DFT results

rev-vdW-DF2 predicts that F adatom layer on the (111) face of molybdenum (1.2 nm² surface supercell) (remark: the surface itself rearranges) has an eΦ at an adsorbate coverage of 17.5 per nm² of 7.14 eV, an average Bader charge per adsorbate at a coverage of 17.5 nm⁻² of -0.63 e, an eΦ at an adsorbate coverage of 20.0 per nm² of 7.18 eV and an average Bader charge per adsorbate at a coverage of 20.0 nm⁻² of -0.62 e. r2SCAN+rVV10 predicts that single Ti atom on freestanding graphene containing a V6 pore (one missing hexagon) (as-landed position, N$_{sheet}$ = 66 with PBC) has a work function on the side with the atom of 4.94 eV.